1. H2O adsorbed on bare zinc-blende ZnS(110), undissociated, 0.82 molecules/nm²: RPBE-D3//r2SCAN+rVV10 (remark: the same calculation in r2SCAN+rVV10 missed its lab check) adsorption energy E$_{ads}$ (negative = exothermic) -0.80 eV
2. CH3 adsorbed on Mo(111): optB88-vdW//rev-vdW-DF2 (remark: the same calculation in rev-vdW-DF2 missed its lab check) E$_{ads}$ (negative if bound) -2.38 eV, formation energy with CH$_4$(g) and H$_2$(g) as reference states 0.03 eV
3. SiHMe3 adsorbed on Si(111), with one H on each top Si atom, undissociated, 0.87 molecules/nm²: r2SCAN+rVV10 (remark: not checked against measurements) adsorption energy E$_{ads}$ (negative = exothermic) -0.25 eV
4. trisilylamine adsorbed on Si0.5Ge0.5(100)-(2×1), with one H on each dimer atom, undissociated, 0.82 molecules/nm²: r2SCAN+rVV10 (remark: not checked against measurements; one random arrangement of the alloy) adsorption energy E$_{ads}$ (negative = exothermic) -0.44 eV
5. MeOH adsorbed on amorphous Si3N4 with 4.3 NH2 and 4.3 NH per nm², undissociated, 0.86 molecules/nm²: HSE06-D3//r2SCAN+rVV10 (remark: not checked against measurements; one small patch, and a learned potential made the glass; the surface is metastable, as it has a lower form) adsorption energy E$_{ads}$ (negative = exothermic) -0.76 eV
6. Mo(NMe2)4 adsorbed on hydroxylated α-Al2O3(0001), with 15.3 bridging OH per nm², undissociated, 0.73 molecules/nm²: rev-vdW-DF2//r2SCAN+rVV10 (remark: not checked against measurements) adsorption energy E$_{ads}$ (negative = exothermic) -0.67 eV
7. SiCl$_4$ on the (101) surface of α-cristobalite SiO$_2$ carrying 4.9 NH$_2$ groups per nm², undissociated, 0.61 molecules/nm²: RPBE-D3//r2SCAN+rVV10 (remark: not checked against measurements; the surface is metastable, as it has a lower form) adsorption energy E$_{ads}$ (negative = exothermic) -0.41 eV
8. SiH2 adsorbed on fluorinated monoclinic HfO2(-111), with 18.3 F per nm², coverage 0.76 per nm², intact: rev-vdW-DF2//r2SCAN+rVV10 (remark: not checked against measurements; the surface is metastable, as it has a lower form; a bond of the surface opens) adsorption energy E$_{ads}$ (negative = exothermic) -1.18 eV